Simulation summary

We ran ωB97M-V/C-PCM//B3LYP-D4 on the aqueous Si-N bond-breaking etch reaction between two HF molecules and the Si(NH2)F2-N(SiH3)2 cluster model of SiN_x (3 further explicit waters, etchant at 1 mol/L, its parts already together, associative path) (remark: this method missed its lab check; no saddle was found, so a constrained structure stands in for it) and found that its ΔG of TS1 for Si-F bond formation at 25 °C with respect to the separate reactants is 42.7 kJ/mol.
When an O atom (bonded to 2 In and 1 Ga; to 3 In and 1 Ga without the defect; 3.93 Å from the defect) at interstitial H (charge -1; as a hydroxyl; nearest metals Zn at 2.5 Å, In at 2.7 Å, Zn at 2.7 Å, Zn at 2.8 Å and In at 3.1 Å) in amorphous In-Ga-Zn oxide (In:Ga:Zn = 2:1:3) is calculated with HSE06 on r2SCAN geometries (remark: such values missed their lab check; a learned potential made the glass; metals trap two of the electrons, and in HSE06 such forms are almost never as stable as charge +1; includes a lasting rearrangement of the glass), the oxygen-17 quadrupolar coupling C_Q is 4.76 MHz.
We ran HSE06 on r2SCAN geometries on a Zn atom (bonded to 4 O; 3.75 Å from the defect) at an O vacancy (charge +2; the missing O was bonded to 4 Zn; nearest metals Zn at 1.5 Å, Zn at 1.9 Å, Zn at 2.8 Å, Zn at 2.9 Å and Zn at 3.0 Å) in a-InZnO (In:Zn = 1:3) (remark: such values missed their lab check; a learned potential made the glass; includes a lasting rearrangement of the glass) and found that its electric quadrupole interaction constant C_Q(⁶⁷Zn) is -14.4 MHz.
We ran r2SCAN+rVV10 on rev-vdW-DF2 geometries on an ordered monolayer of the alcohol C18H38O (R-OH → RO* + ½ H2, R = octadecyl) on bare Co(0001) (3.81 molecules per nm², 1 per cell) (remark: not checked against measurements; uncertain by about 0.2 μB) and found that its Δμ_spin of the ferromagnetic slab (coated − uncoated) is 0.4 μB per molecule.
When Y_Ge in rutile GeO2 (#136) (charge 0, spin 1/2, about Cs symmetry, nucleus: Ge with 6 O at 1.83 to 1.96 Å, 1.96 Å from the atom with the most spin) is calculated with hybrid DFT (HSE06), the germanium-73 quadrupole coupling constant (QCC) is 17.5 MHz, the EFG asymmetry parameter η is 0.80, the net unpaired spin inside the atomic Voronoi polyhedron is -0.008 electrons, the atomic s spin population ρs (PAW sphere) is -0.002 electrons, the p-projected spin magnetization within the atom's PAW sphere is -0.007 electrons and the d-projected spin magnetization within the atom's PAW sphere is -0.002 electrons.
When gaseous BiS (name: bismuth monosulfide) is calculated with G0W0@ωB97X-D3(BJ)//ωB97X-D3(BJ) (remark: not checked against measurements), the vertical ionization energy from occupied level 1 (counted from the HOMO, degenerate levels as one) is 7.4 eV, the vertical ionization energy from occupied level 2 (counted from the HOMO, degenerate levels as one) is 9.3 eV, the vertical ionization energy from occupied level 3 (counted from the HOMO, degenerate levels as one) is 9.8 eV, the vertical ionization energy from occupied level 4 (counted from the HOMO, degenerate levels as one) is 10.2 eV, the vertical ionization energy from occupied level 5 (counted from the HOMO, degenerate levels as one) is 10.5 eV and the vertical ionization energy from occupied level 6 (counted from the HOMO, degenerate levels as one) is 10.7 eV.
When polar orthorhombic (Pca21) Hf0.5Zr0.5O2 with Gd on 12.5% of the cation sites and compensating vacancies on 3.12% of the O sites (clamped to the polar phase's (001) plane at -2% biaxial strain, in its own lowest orientation, one quasi-random Hf14Zr14Gd4O62 cell) is calculated with r2SCAN+rVV10, the effective coordination number (ECN) of Gd is 6.8, the average length of bonds to Gd is 2.316 Å, the effective coordination number (ECN) of Hf is 6.5, the average length of bonds to Hf is 2.117 Å, the effective coordination number (ECN) of Zr is 6.5 and the average length of bonds to Zr is 2.137 Å.
When an O atom (bonded to 3 Ga at 1.81 to 1.98 Å) in a-GaZnO (Ga:Zn = 5:1) (defect-free, quenched sample 5) is calculated with DFT (r2SCAN) (remark: such values missed their lab check; a learned potential made the glass), the oxygen-17 quadrupolar coupling C_Q is 5.83 MHz and the EFG asymmetry parameter η is 0.55.
We ran hybrid DFT (HSE06) on N_O point defect close to the interface of amorphous Al2O3 on amorphous InGa3Zn2O8 (0.7 Å into the amorphous Al2O3 from interface 1, at a site bonded to 3 Al) (remark: one site in one model) and found that its integrated spin density in charge state +4 is 1 μ_B, its shortest interatomic distance from the N atom to a bonded neighbour, O, charge state +4 is 1.291 Å, its Q(N) from IAO analysis, charge state +4 is 0.15 e and its largest local magnetic moment by Hirshfeld analysis, on N, charge state +4 is 0.58 μ_B.
When a Ga atom (bonded to 5 O; 3.54 Å from the defect) at an O vacancy (charge +2; the missing O was bonded to 1 In and 2 Ga; nearest metals Ga at 2.1 Å, In at 2.3 Å, Ga at 3.1 Å, Ga at 3.5 Å and In at 3.6 Å) in amorphous In-Ga oxide (In:Ga = 1:5) is calculated with DFT (r2SCAN) (remark: such values missed their lab check; a learned potential made the glass), the ⁷¹Ga quadrupolar coupling constant C_Q is 17.7 MHz and the EFG asymmetry parameter η is 0.41.
We ran hybrid DFT (HSE06) on the (Ta_Hf–H_i) defect complex in HfO2 (#29) (charge -3, spin 1/2, about C1 symmetry, nucleus: Ta with 1 H at 1.79 Å and 6 O at 2.11 to 2.35 Å, part of the defect and with the most spin) (remark: transition-metal guests' couplings missed their lab check; much of the isotropic part may be the PAW potential's error; the PAW potential made test molecules' isotropic parts too large; the electron may be partly the host's own; the orbital term is left out, and may be large; the isotropic part lacks core polarization; in a test radical the isotropic part was over 25% off the all-electron value) and found that its principal ¹⁸¹Ta HFCC (lowest in magnitude) is -196 MHz, its ¹⁸¹Ta principal hyperfine constant of second-largest magnitude is -325 MHz and its largest-magnitude principal value of A(¹⁸¹Ta) is -362 MHz.
We ran hybrid DFT (HSE06) on the (Ge_Zr–Si_Zr) defect complex in baddeleyite (ZrO2) (in its lowest form at each charge) (remark: its two charges lie on unlike sites or axes; not checked against measurements) and found that its defect level E(0/-2) − Ev, hydrostatic strain with ΔV/V₀ = -1.5% is 3.919 eV, its defect level E(0/-2) − Ev, hydrostatic strain with ΔV/V₀ = +1.5% is 3.614 eV, its ε(0/-2) − E_VBM at -2% biaxial (001) strain is 4.104 eV, its ε(0/-2) − E_VBM at +2% biaxial (001) strain is 3.488 eV, its defect level E(0/-2) − Ev, uniaxially stressed along [100] to -1% strain is 3.818 eV and its defect level E(0/-2) − Ev, uniaxially stressed along [100] to +1% strain is 3.696 eV.